Simulation summary

Task: estimate the BLYP+D3(BJ) result for RbTlTe (Pnma) (remark: doubtful: it includes the strain energy of another functional's geometry).
Answer: E_form -0.77 eV per atom

Q: What does LDA give for Sn3PbSe2Te2 (I4/mmm, No. 139)?
A: The E_form is -0.34 eV per atom.

Task: estimate the LDA result for CdCuAl4O8 (F-43m) (remark: doubtful: it includes the strain energy of another functional's geometry).
Answer: E_form -2.62 eV per atom

Task: estimate the LDA result for HfGeSi2N4O2 (P1).
Answer: E_form -1.75 eV per atom

Task: estimate the LAK result for PtPd3Ge4 (Cmc21) (remark: doubtful: it includes the strain energy of another functional's geometry).
Answer: E_form -0.33 eV per atom

Q: What does vdW-DF2 give for SnSiO4 (C2221, No. 20)?
A: The E_form is -1.99 eV per atom.

Task: estimate the PET-OMAD-S+D3(BJ) (machine-learned potential) result for SnPtS3Se (Pm).
Answer: E_form -0.53 eV per atom

Q: What does SevenNet-0 (machine-learned potential) give for CdCuF4 (I4/mcm, No. 140)?
A: The E_form is -1.84 eV per atom.

Q: What does PBEsol give for SiGeO4 (P21, No. 4)?
A: The E_form is -2.17 eV per atom.

Q: What does PBEsol give for CoNiGeSi (Pmc21, No. 26)?
A: The E_form is -0.48 eV per atom.

Q: What does PBE give for Ga4Al4N4AsP3 (R3m, No. 160)?
A: The E_form is -0.34 eV per atom.

Q: What does PBE+D3(BJ) give for a sheet of NbSn2S4Se2 (Cm) (1 layer)?
A: The E_form is -0.53 eV per atom.